1. beta-Si3N4 [P63/m], silicon-site platinum, charge +1, spin 1/2, about Cs symmetry, nucleus: N with 2 Si at 1.74 Å and 1 Pt at 1.84 Å, 1.84 Å from the atom with the most spin: HSE06 principal ¹⁴N hyperfine value (smallest in size) 0.76 MHz, principal ¹⁴N hyperfine value (middle in size) 6.87 MHz, principal ¹⁴N hyperfine value (largest in size) 28.3 MHz, core-polarization part of the isotropic ¹⁴N hyperfine coupling -4.69 MHz